monoclinic Pd4Cu3 in C2/m / r2SCAN meta-GGA / elastic shear modulus: 48 GPa / Young's modulus: 131 GPa
tetragonal ZrVSi in P4/nmm / r2SCAN+D4 / elastic shear modulus: 78 GPa / Young's modulus: 202 GPa
BaO3 in Aea2 / r2SCAN+rVV10 / elastic shear modulus: 19 GPa / Young's modulus: 52 GPa
SbAs in R3m / r2SCAN+D4 / elastic shear modulus: 29 GPa / Young's modulus: 71 GPa